PBE0-D3(BJ)/SMD//B3LYP-D4 with no outer waters predicts that the aqueous equilibrium [Ca(H2O)9]²⁺ + C2H6O7P2²⁻ ⇌ [Ca(C2H6O7P2)(H2O)5] + 4 H2O (ligand, in any protonation state: 1-hydroxyethane-1,1-diphosphonate) (remark: the same calculation in ωB97M-V/SMD missed its lab check; the method's mean absolute error on like measurements is 8.8 log units) has a log10 of the complex formation constant at 25 °C of 16.6. ωB97M-V/SMD//B3LYP-D4 with 12 explicit outer waters predicts that the conversion of [Sr(H<sub>2</sub>O)<sub>9</sub>]²⁺ to dissolved [Sr(C<sub>3</sub>H<sub>2</sub>O<sub>4</sub>)(H<sub>2</sub>O)<sub>6</sub>] in water with uptake of one C<sub>3</sub>H<sub>2</sub>O<sub>4</sub>²⁻ and loss of 3 H<sub>2</sub>O (ligand, in any protonation state: malonate) (remark: this method missed its lab check; the method's mean absolute error on like measurements is 1.8 log units) has a log10 of the complex formation constant at 25 °C of 0.4 and a standard free energy of reaction (ΔG°_r, 25 °C) of -2.2 kJ mol⁻¹. DLPNO-CCSD(T)/CBS//B3LYP-D4 plus ωB97M-V/SMD solvation with no outer waters predicts that the ligand-exchange reaction [Ag(H<sub>2</sub>O)<sub>5</sub>]⁺ + C<sub>2</sub>H<sub>8</sub>N<sub>2</sub> → [Ag(C<sub>2</sub>H<sub>8</sub>N<sub>2</sub>)(H<sub>2</sub>O)<sub>2</sub>]⁺ + 3 H<sub>2</sub>O in aqueous solution (ligand, in any protonation state: ethylenediamine) (remark: the same calculation in ωB97M-V/SMD missed its lab check; the method's mean absolute error on like measurements is 9.5 log units; a structure keeps a stray imaginary mode) has a log10 of the complex formation constant at 25 °C of 10.5. PBE0-D3(BJ)/SMD//B3LYP-D4 with 12 explicit outer waters gives the aqueous-phase conversion of [In(H<sub>2</sub>O)<sub>6</sub>]³⁺ to [InF(H<sub>2</sub>O)<sub>5</sub>]²⁺ by coordination of F⁻ and loss of H<sub>2</sub>O (remark: the same calculation in ωB97M-V/SMD missed its lab check; the method's mean absolute error on like measurements is 2.2 log units) a log10 of the complex formation constant at 25 °C of 4.9. DLPNO-CCSD(T)/CBS//B3LYP-D4 plus ωB97M-V/SMD solvation with no outer waters predicts that the substitution of F⁻ for H<sub>2</sub>O in [SnF<sub>3</sub>(H<sub>2</sub>O)<sub>3</sub>]⁺ to form [SnF<sub>4</sub>(H<sub>2</sub>O)<sub>2</sub>] in aqueous solution (remark: the same calculation in ωB97M-V/SMD missed its lab check; the method's mean absolute error on like measurements is 9.5 log units) has a log10 of the complex formation constant at 25 °C of 26.2. r2SCAN-D4/SMD//B3LYP-D4 with 12 explicit outer waters gives the conversion of [Cu(H<sub>2</sub>O)<sub>6</sub>]²⁺ to dissolved [Cu(C<sub>4</sub>H<sub>5</sub>NO<sub>4</sub>)(H<sub>2</sub>O)<sub>3</sub>] in water with uptake of one C<sub>4</sub>H<sub>5</sub>NO<sub>4</sub>²⁻ and loss of 3 H<sub>2</sub>O (ligand, in any protonation state: iminodiacetate) (remark: the same calculation in ωB97M-V/SMD missed its lab check; the method's mean absolute error on like measurements is 1.9 log units; a structure keeps a stray imaginary mode) a log10 of the complex formation constant at 25 °C of 17.6. ωB97M-V/SMD//B3LYP-D4 with no outer waters predicts that the substitution of F⁻ for H<sub>2</sub>O in [ScF<sub>2</sub>(H<sub>2</sub>O)<sub>4</sub>]⁺ to form [ScF<sub>3</sub>(H<sub>2</sub>O)<sub>3</sub>] in aqueous solution (remark: this method missed its lab check; the method's mean absolute error on like measurements is 8.1 log units) has a log10 of the complex formation constant at 25 °C of 18.9 and a standard free energy of reaction (ΔG°_r, 25 °C) of -108.0 kJ mol⁻¹. ωB97M-V/SMD//B3LYP-D4 with 12 explicit outer waters predicts that [Pd(H<sub>2</sub>O)<sub>4</sub>]^2+ + NH<sub>3</sub> <=> [Pd(NH<sub>3</sub>)(H<sub>2</sub>O)<sub>3</sub>]^2+ + H<sub>2</sub>O (aqueous) (remark: this method missed its lab check; the method's mean absolute error on like measurements is 1.8 log units; a structure keeps a stray imaginary mode) has a log10 of the complex formation constant at 25 °C of 10.3 and a standard free energy of reaction (ΔG°_r, 25 °C) of -58.7 kJ mol⁻¹. DLPNO-CCSD(T)/CBS//B3LYP-D4 plus ωB97M-V/SMD solvation with no outer waters predicts that the reaction [In(H<sub>2</sub>O)<sub>6</sub>]³⁺ + C<sub>3</sub>H<sub>10</sub>N<sub>2</sub> ⇌ [In(C<sub>3</sub>H<sub>11</sub>N<sub>2</sub>)(OH)(H<sub>2</sub>O)<sub>4</sub>]³⁺ + H<sub>2</sub>O in aqueous solution (ligand, in any protonation state: 1,3-diaminopropane) (remark: the same calculation in ωB97M-V/SMD missed its lab check; the method's mean absolute error on like measurements is 9.5 log units) has a log10 of the complex formation constant at 25 °C of 15.3. PBE0-D3(BJ)/SMD//B3LYP-D4 with 12 explicit outer waters gives the displacement of 2 H<sub>2</sub>O from aqueous [In(H<sub>2</sub>O)<sub>6</sub>]³⁺ by one C<sub>7</sub>H<sub>3</sub>NO<sub>4</sub>²⁻ ion to form [In(C<sub>7</sub>H<sub>3</sub>NO<sub>4</sub>)(H<sub>2</sub>O)<sub>4</sub>]⁺ (ligand, in any protonation state: dipicolinate) (remark: the same calculation in ωB97M-V/SMD missed its lab check; the method's mean absolute error on like measurements is 2.2 log units; a structure keeps a stray imaginary mode) a log10 of the complex formation constant at 25 °C of 16.2. r2SCAN-D4/SMD//B3LYP-D4 with 12 explicit outer waters predicts that the ligand substitution [Ga(HO<sub>2</sub>)(H<sub>2</sub>O)<sub>5</sub>]²⁺ + HO<sub>2</sub>⁻ ⇄ [Ga(HO<sub>2</sub>)<sub>2</sub>(H<sub>2</sub>O)<sub>4</sub>]⁺ + H<sub>2</sub>O in aqueous medium (ligand, in any protonation state: peroxide) (remark: the same calculation in ωB97M-V/SMD missed its lab check; the method's mean absolute error on like measurements is 1.9 log units) has a log10 of the complex formation constant at 25 °C of 4.0. DLPNO-CCSD(T)/CBS//B3LYP-D4 plus ωB97M-V/SMD solvation with no outer waters predicts that the aqueous complex-formation reaction Ag(H<sub>2</sub>O)<sub>5</sub>⁺ + C<sub>2</sub>H<sub>3</sub>O<sub>2</sub>⁻ = Ag(C<sub>2</sub>H<sub>3</sub>O<sub>2</sub>)(H<sub>2</sub>O)<sub>2</sub>⁰ + 3 H<sub>2</sub>O (ligand, in any protonation state: acetate) (remark: the same calculation in ωB97M-V/SMD missed its lab check; the method's mean absolute error on like measurements is 9.5 log units; a structure keeps a stray imaginary mode) has a log10 of the complex formation constant at 25 °C of 7.5. ωB97M-V/SMD//B3LYP-D4 with no outer waters gives the aqueous equilibrium [Cu(H2O)6]²⁺ + C2F3O2⁻ ⇌ [Cu(C2F3O2)(H2O)5]⁺ + H2O (ligand, in any protonation state: trifluoroacetate) (remark: this method missed its lab check; the method's mean absolute error on like measurements is 8.1 log units) a log10 of the complex formation constant at 25 °C of 4.7 and a standard free energy of reaction (ΔG°_r, 25 °C) of -26.9 kJ mol⁻¹. ωB97M-V/C-PCM//B3LYP-D4 with no outer waters gives the aqueous equilibrium [Fe(CN)5(H2O)]³⁻ + CN⁻ ⇌ [Fe(CN)6]⁴⁻ + H2O (ligand, in any protonation state: cyanide) (remark: the same calculation in ωB97M-V/SMD missed its lab check; a species may have a lower form) a log10 of the complex formation constant at 25 °C of 6.4. r2SCAN-D4/SMD//B3LYP-D4 with no outer waters predicts that the aqueous equilibrium [Cu(H2O)4]⁺ + C4H5NO4²⁻ ⇌ [Cu(C4H5NO4)(H2O)]⁻ + 3 H2O (ligand, in any protonation state: iminodiacetate) (remark: the same calculation in ωB97M-V/SMD missed its lab check; the method's mean absolute error on like measurements is 8.8 log units) has a log10 of the complex formation constant at 25 °C of 13.5. ωB97M-V/SMD//B3LYP-D4 with 12 explicit outer waters gives the complexation reaction [ZrCl<sub>4</sub>(H<sub>2</sub>O)<sub>2</sub>] + Cl⁻ ⇌ [ZrCl<sub>5</sub>(H<sub>2</sub>O)]⁻ + H<sub>2</sub>O in aqueous solution (remark: this method missed its lab check; the method's mean absolute error on like measurements is 1.8 log units) a log10 of the complex formation constant at 25 °C of -0.7 and a standard free energy of reaction (ΔG°_r, 25 °C) of 3.8 kJ mol⁻¹. r2SCAN-D4/SMD//B3LYP-D4 with 12 explicit outer waters predicts that the reaction [Ca(H<sub>2</sub>O)<sub>8</sub>]²⁺ + C<sub>5</sub>H<sub>7</sub>O<sub>2</sub>⁻ ⇌ [Ca(C<sub>5</sub>H<sub>7</sub>O<sub>2</sub>)(H<sub>2</sub>O)<sub>5</sub>]⁺ + 3 H<sub>2</sub>O in aqueous solution (ligand, in any protonation state: acetylacetonate) (remark: the same calculation in ωB97M-V/SMD missed its lab check; the method's mean absolute error on like measurements is 1.9 log units) has a log10 of the complex formation constant at 25 °C of 7.5. ωB97M-V/SMD//B3LYP-D4 with 12 explicit outer waters predicts that [Zn(H<sub>2</sub>O)<sub>6</sub>]^2+ + C<sub>2</sub>H<sub>3</sub>N <=> [Zn(C<sub>2</sub>H<sub>3</sub>N)(H<sub>2</sub>O)<sub>5</sub>]^2+ + H<sub>2</sub>O (aqueous) (ligand, in any protonation state: acetonitrile) (remark: this method missed its lab check; the method's mean absolute error on like measurements is 1.8 log units) has a log10 of the complex formation constant at 25 °C of 1.2 and a standard free energy of reaction (ΔG°_r, 25 °C) of -6.7 kJ mol⁻¹. ωB97M-V/SMD//B3LYP-D4 with 12 explicit outer waters gives the aqueous equilibrium [AlF(H2O)5]²⁺ + F⁻ ⇌ [AlF2(H2O)4]⁺ + H2O (remark: this method missed its lab check; the method's mean absolute error on like measurements is 1.8 log units) a log10 of the complex formation constant at 25 °C of 5.2 and a standard free energy of reaction (ΔG°_r, 25 °C) of -29.6 kJ mol⁻¹. r2SCAN-D4/SMD//B3LYP-D4 with no outer waters predicts that the aqueous equilibrium [Cu(H2O)6]²⁺ + H2NSO3⁻ ⇌ [Cu(H2NSO3)(H2O)5]⁺ + H2O (ligand, in any protonation state: sulfamate) (remark: the same calculation in ωB97M-V/SMD missed its lab check; the method's mean absolute error on like measurements is 8.8 log units) has a log10 of the complex formation constant at 25 °C of 5.5. r2SCAN-D4/SMD//B3LYP-D4 with 12 explicit outer waters gives the aqueous equilibrium [Sn(H2O)5]²⁺ + NO3⁻ ⇌ [Sn(NO3)(H2O)3]⁺ + 2 H2O (ligand, in any protonation state: nitrate) (remark: the same calculation in ωB97M-V/SMD missed its lab check; the method's mean absolute error on like measurements is 1.9 log units) a log10 of the complex formation constant at 25 °C of -0.8. r2SCAN-D4/SMD//B3LYP-D4 with 12 explicit outer waters predicts that the reaction [Ir(NH<sub>3</sub>)<sub>2</sub>(H<sub>2</sub>O)<sub>4</sub>]³⁺ + NH<sub>3</sub> ⇌ [Ir(NH<sub>3</sub>)<sub>3</sub>(H<sub>2</sub>O)<sub>3</sub>]³⁺ + H<sub>2</sub>O in aqueous solution (remark: the same calculation in ωB97M-V/SMD missed its lab check; the method's mean absolute error on like measurements is 1.9 log units) has a log10 of the complex formation constant at 25 °C of 10.4. PBE0-D3(BJ)/SMD//B3LYP-D4 with no outer waters gives the aqueous equilibrium [In(H2O)6]³⁺ + C6H4N3⁻ ⇌ [In(C6H4N3)(H2O)6]²⁺ (ligand, in any protonation state: benzotriazole) (remark: the same calculation in ωB97M-V/SMD missed its lab check; the method's mean absolute error on like measurements is 8.8 log units) a log10 of the complex formation constant at 25 °C of 9.6. r2SCAN-D4/SMD//B3LYP-D4 with no outer waters gives the aqueous equilibrium [AsCl3] + Cl⁻ ⇌ [AsCl4]⁻ (remark: the same calculation in ωB97M-V/SMD missed its lab check; the method's mean absolute error on like measurements is 8.8 log units) a log10 of the complex formation constant at 25 °C of 3.9. ωB97M-V/SMD//B3LYP-D4 with no outer waters predicts that the aqueous equilibrium [Bi(H2O)8]³⁺ + NH3 ⇌ [Bi(NH3)(H2O)7]³⁺ + H2O (remark: this method missed its lab check; the method's mean absolute error on like measurements is 8.1 log units) has a log10 of the complex formation constant at 25 °C of 4.5 and a standard free energy of reaction (ΔG°_r, 25 °C) of -25.9 kJ mol⁻¹. ωB97M-V/SMD//B3LYP-D4 with 12 explicit outer waters gives the aqueous equilibrium [Cu(H2O)4]⁺ + C6H6NO6³⁻ ⇌ [Cu(C6H6NO6)(H2O)]²⁻ + 3 H2O (ligand, in any protonation state: nitrilotriacetate) (remark: this method missed its lab check; the method's mean absolute error on like measurements is 1.8 log units) a log10 of the complex formation constant at 25 °C of 10.6 and a standard free energy of reaction (ΔG°_r, 25 °C) of -60.6 kJ mol⁻¹. LC-ωPBE-D3(BJ)/SMD//B3LYP-D4 with no outer waters predicts that the aqueous equilibrium [RhCl5(H2O)]²⁻ + Cl⁻ ⇌ [RhCl6]³⁻ + H2O (remark: the same calculation in ωB97M-V/SMD missed its lab check; the method's mean absolute error on like measurements is 8.8 log units) has a log10 of the complex formation constant at 25 °C of -2.3. ωB97M-V/C-PCM//B3LYP-D4 with no outer waters gives aqueous complex formation ([Pb(NH<sub>3</sub>)<sub>5</sub>]^2+ + NH<sub>3</sub> = [Pb(NH<sub>3</sub>)<sub>6</sub>]^2+) (remark: the same calculation in ωB97M-V/SMD missed its lab check) a log10 of the complex formation constant at 25 °C of -2.4. r2SCAN-D4/SMD//B3LYP-D4 with 12 explicit outer waters predicts that the displacement of H<sub>2</sub>O from [InCl<sub>4</sub>(H<sub>2</sub>O)<sub>2</sub>]⁻ by Cl⁻ to form [InCl<sub>5</sub>(H<sub>2</sub>O)]²⁻ in water (remark: the same calculation in ωB97M-V/SMD missed its lab check; the method's mean absolute error on like measurements is 1.9 log units) has a log10 of the complex formation constant at 25 °C of -7.2. r2SCAN-D4/SMD//B3LYP-D4 with no outer waters predicts that the aqueous-phase conversion of [Al(H<sub>2</sub>O)<sub>6</sub>]³⁺ to [Al(C<sub>3</sub>H<sub>5</sub>O<sub>3</sub>)(H<sub>2</sub>O)<sub>4</sub>]²⁺ by uptake of C<sub>3</sub>H<sub>5</sub>O<sub>3</sub>⁻ and loss of 2 H<sub>2</sub>O (ligand, in any protonation state: L-lactate) (remark: the same calculation in ωB97M-V/SMD missed its lab check; the method's mean absolute error on like measurements is 8.8 log units) has a log10 of the complex formation constant at 25 °C of 11.7. LC-ωPBE-D3(BJ)/SMD//B3LYP-D4 with no outer waters predicts that the complexation reaction [CoF<sub>3</sub>(H<sub>2</sub>O)<sub>3</sub>] + F⁻ ⇌ [CoF<sub>4</sub>(H<sub>2</sub>O)<sub>2</sub>]⁻ + H<sub>2</sub>O in aqueous solution (remark: the same calculation in ωB97M-V/SMD missed its lab check; the method's mean absolute error on like measurements is 8.8 log units) has a log10 of the complex formation constant at 25 °C of 11.7. PBE0-D3(BJ)/SMD//B3LYP-D4 with 12 explicit outer waters gives the reaction [Y(H<sub>2</sub>O)<sub>8</sub>]³⁺ + HPO<sub>4</sub>²⁻ ⇌ [Y(HPO<sub>4</sub>)(H<sub>2</sub>O)<sub>7</sub>]⁺ + H<sub>2</sub>O in aqueous solution (ligand, in any protonation state: phosphate) (remark: the same calculation in ωB97M-V/SMD missed its lab check; the method's mean absolute error on like measurements is 2.2 log units) a log10 of the complex formation constant at 25 °C of 9.3.